Simulation summary

crystal; space group; case; functional; computed band gap [eV]
Rh4Ni; Immm, orthorhombic; (001) facet, 19.7 Å slab; hybrid DFT (HSE06); 0.00
CaAu4Ag2; I4/mmm, tetragonal; -; HISS; 0.00
Fr5Br4I; Immm, orthorhombic; (100) facet, 7.9 Å slab; DFT-PBEsol; 3.18
strontium nickelate; Pnma, orthorhombic; (001) facet, 8.0 Å slab; DFT (r2SCAN); 0.00